Computed values

With DFT-LDA, we obtain for AlCu₂Sr (space group R-3m) a N(E) within ~0.2 eV of EF of 0.473 states/eV per atom and a ⟨vF⟩ of 6.449 10⁵ m/s.

With HSE12s+SOC, we obtain for RhPt₃ (space group Pm-3m) (external pressure of 6 GPa) a N(E) within ~0.2 eV of EF of 1.220 states/eV per atom and a ⟨vF⟩ of 3.178 10⁵ m/s.

With r2SCAN+SOC, we obtain for Fe₂Pt (space group Fm-3m) a N(E) within ~0.2 eV of EF of 0.780 states/eV per atom, a maximum site-projected spin moment of 3.328 μB and a maximum absolute m_orb over all atomic sites of 0.104 μB.

With TM, we obtain for InBSb₂ (space group P-4m2) a N(E) within ~0.2 eV of EF of 0.127 states/eV per atom.

Calculations on GaHf₂C (space group P6₃/mmc) with LAK yield a N(E) within ~0.2 eV of EF of 0.262 states/eV per atom.

With DFT (PBEsol), we obtain for VTi₃CN (space group Imm2) a N(E) within ~0.2 eV of EF of 0.508 states/eV per atom, a Voigt–Reuss–Hill shear modulus of 110.1 GPa, an aggregate Young's modulus Y (VRH) of 277.6 GPa, a νH of 0.261, an aggregate compressional wave velocity VP of 8.235 km s⁻¹ and a shear sound speed (polycrystalline) of 4.684 km s⁻¹.

Calculations on CdIr₇ (space group Fm-3m) (in the Ir₇In lattice) with LDA (VWN) (remark: doubtful) yield a N(E) within ~0.2 eV of EF of 0.824 states/eV per atom.

Calculations on InCuNi₂ (space group P4/mmm) with HSE06 hybrid DFT yield a N(E) within ~0.2 eV of EF of 0.229 states/eV per atom and a ⟨vF⟩ of 6.862 10⁵ m/s.

With WC, we obtain for CuCaO₂ (space group P4/mmm) (uniaxial strain ∥ [110]: +1.5%, transverse dimensions constant) a N(E) within ~0.2 eV of EF of 0.181 states/eV per atom and a ⟨vF⟩ of 6.567 10⁵ m/s.

With DFT (PBEsol), we obtain for Nb3B4 (space group Immm) (-2.4% biaxial strain in the (100) plane, other dimensions held) a N(E) within ~0.2 eV of EF of 0.270 states/eV per atom, a strain energy of 28.04 meV atom⁻¹ and a mean biaxial stress (tension positive) of -19.30 GPa.

With HSE06 hybrid DFT, we obtain for ScPdSi (space group P-62m) a N(E) within ~0.2 eV of EF of 0.433 states/eV per atom.

Calculations on ZnPd₇ (space group Fm-3m) with MS0 yield a N(E) within ~0.2 eV of EF of 1.379 states/eV per atom.